{"formula": "the gas-phase ligand exchange RuH2F3 + SiH4 → RuH3F2 + SiH3F", "xc": "ωB97X-D3(BJ)", "remark": "a species has a lower, rearranged form; a species is a high-lying doublet, not what would really form", "reacting Ru-F bond length in reactant 1 [Å]": 1.80, "MBO(Ru–F) for the reacting bond in the first reactant": 0.85, "Hirshfeld atomic charge on ruthenium in reactant 1 [e]": 0.71}
{"formula": "encounter complex in the gas-phase silyl-transfer reaction between RuF₅ and SiH₂Cl₂ yielding Ru(SiHCl₂)F₄ and HF", "case": "quartet", "xc": "ωB97X-D3(BJ)", "distance between the Ru and F atoms whose bond is broken in the reaction [Å]": 1.86, "Mayer bond order (MBO) of the Ru–F bond cleaved during the reaction": 0.76, "distance between the H and Si atoms whose bond is broken in the reaction [Å]": 1.46, "Mayer bond order (MBO) of the H–Si bond cleaved during the reaction": 0.95, "r(Ru–Si) for the bond made in the reaction [Å]": 3.51, "Ru-Si Mayer bond order (bond formed by the reaction)": 0.00}
{"formula": "gas-phase reactant complex of RuOF₄ + (CH₃)₂NNH₂ -> RuO(CH₃N(CH₃)NH)F₃ + HF (protolysis)", "case": "singlet", "xc": "ωB97X-D3(BJ)", "distance between the Ru and F atoms whose bond is broken in the reaction [Å]": 1.88, "Mayer bond order (MBO) of the Ru–F bond cleaved during the reaction": 0.73, "distance between the H and N atoms whose bond is broken in the reaction [Å]": 1.02, "Mayer bond order (MBO) of the H–N bond cleaved during the reaction": 0.97, "r(Ru–N) for the bond made in the reaction [Å]": 2.18, "Ru-N Mayer bond order (bond formed by the reaction)": 0.61}
{"formula": "the reactant complex of the gas-phase abstraction RuF5 + GeH3 → RuF4 + GeH3F", "case": "quintet", "xc": "ωB97X-D3(BJ)", "distance between the Ru and F atoms whose bond is broken in the reaction [Å]": 1.86, "Mayer bond order (MBO) of the Ru–F bond cleaved during the reaction": 0.78, "r(Ge–F) for the bond made in the reaction [Å]": 2.77, "Ge-F Mayer bond order (bond formed by the reaction)": 0.04}